Simulation summary

r²SCAN predicts that HfCo2Ga5 in I4/mmm has an interband ε2 (0.5 eV) of 36, an interband ε2 (0.75 eV) of 37, an interband ε2 (1 eV) of 34, an interband ε2 (1.25 eV) of 29, an interband ε2 (1.5 eV) of 25 and an interband ε2 (2 eV) of 20.

r²SCAN gives Cs2RaZn3F12 in R-3m, no. 166 a states at Fermi level with spin-orbit coupling of 0.22 per eV per atom.

r²SCAN gives Ru2GaSn in Fm-3m, no. 225 a plasma frequency of 6.27 eV, a rms Fermi velocity of 8.87 ×10⁵ m/s and a resistivity times mean free path of 11.3 ×10⁻¹⁶ Ω m².

r²SCAN predicts that Sc4Ru3Sn in R-3m, no. 166 (remark: metallic, and in good metals electrons carry most of the heat) has a bulk over shear modulus of 2.61, a longitudinal sound speed of 5.30 km/s, a transverse sound speed of 2.67 km/s, a mean sound speed of 3.00 km/s, a Debye temperature of 343 K and a minimum lattice thermal conductivity of 0.87 W/(m K).

r²SCAN predicts that La2Ir3ZnSb4 in P-4m2 has an interband ε2 (0.5 eV) of 47, an interband ε2 (0.75 eV) of 29, an interband ε2 (1 eV) of 20, an interband ε2 (1.25 eV) of 17, an interband ε2 (1.5 eV) of 14 and an interband ε2 (2 eV) of 14.

r²SCAN+rVV10 predicts that YScC in P3m1, no. 156 has a mean Bader basin volume (Y) of 21.9 Å³, a mean Bader basin volume (Sc) of 19.0 Å³ and a mean Bader basin volume (C) of 20.4 Å³.

r²SCAN predicts that SmNiGe2 in Cmcm, no. 63 has an electrons per atom (filled shells, Ge 4p) of 2.9 and a band centre from the Fermi level (filled shells, Ge 4p) of -3.46 eV.

r²SCAN predicts that FePt3 in P63/mmc, no. 194 has a mean Bader charge (Fe) of 1.04 e and a mean Bader charge (Pt) of -0.35 e.